Computed values

* lead hafnium titanium oxide Pb2HfTiO6 (P4mm), ε_biax = -0.75% in the (100) plane: PBE lowest optical phonon at the zone centre (negative if imaginary) 39.11 cm⁻¹, mean electronic relative permittivity 6.334, long-wavelength refractive index (mean over directions) 2.517
* fcc Ca, P = 4 GPa: PBE density of states within about 0.2 eV of the Fermi level 1.101 states/eV per atom